ordered Hf0.5Zr0.5TiSi (Cm) | r²SCAN | electron-phonon coupling constant λ 0.238 | electrons' mean free path at 300 K 8.728 nm
GeSiTi (Cmmm), lattice parameters set to WGeSi values | r²SCAN | electron-phonon coupling constant λ 0.781 | electrons' mean free path at 300 K 3.321 nm
AsIn2N (P3m1), -1.5% biaxial strain parallel to (10-10) | GGA-PBEsol | electron-phonon coupling constant λ 0.332 | electrons' mean free path at 300 K 8.260 nm
VW (Fd-3m) | GGA-PBEsol | electron-phonon coupling constant λ 0.405 | electrons' mean free path at 300 K 8.987 nm
AlNiTiW (F-43m) | GGA-PBEsol (remark: doubtful) | electron-phonon coupling constant λ 1.029 | electrons' mean free path at 300 K 1.246 nm
AuGeLi2 (F-43m) | r²SCAN | electron-phonon coupling constant λ 0.520 | electrons' mean free path at 300 K 8.723 nm
Ag3Ca2 (Immm), lattice parameters set to Ca2Pd3 values | r²SCAN | electron-phonon coupling constant λ 0.336 | electrons' mean free path at 300 K 8.832 nm
ordered Zr0.25Ti0.75Cu (P4mm), lattice parameters set to ZrTi3Au4 values | r²SCAN (remark: doubtful) | electron-phonon coupling constant λ 0.406
HfNbSi (Ima2), lattice parameters set to HfWSi values | r²SCAN | electron-phonon coupling constant λ 0.370 | electrons' mean free path at 300 K 6.094 nm
ordered Hf0.5Ti0.5NbN (Pm) | r²SCAN | electron-phonon coupling constant λ 0.328 | electrons' mean free path at 300 K 5.634 nm
Ba2MgO6Sb (Fm-3m) | GGA-PBEsol (remark: doubtful) | electron-phonon coupling constant λ 0.148 | electrons' mean free path at 300 K 4.800 nm
GaLa4PS2 (P2/m) | GGA-PBEsol (remark: doubtful) | electron-phonon coupling constant λ 0.222 | electrons' mean free path at 300 K 6.979 nm
MoNbSi2 (Imm2), lattice parameters set to NbMoAs2 values | GGA-PBEsol | electron-phonon coupling constant λ 0.503 | electrons' mean free path at 300 K 4.212 nm
Mo5NbZr2 (C2/m), lattice parameters set to Ti2NbMo5 values | GGA-PBEsol | electron-phonon coupling constant λ 0.483 | electrons' mean free path at 300 K 8.950 nm
Mg2NOSc6 (Fm-3m) | GGA-PBEsol (remark: doubtful) | electron-phonon coupling constant λ 0.136 | electrons' mean free path at 300 K 10.53 nm
BaAuInGa2 (Imm2), on the lattice of BaZnInGa2 | r²SCAN | electron-phonon coupling constant λ 0.492 | electrons' mean free path at 300 K 7.902 nm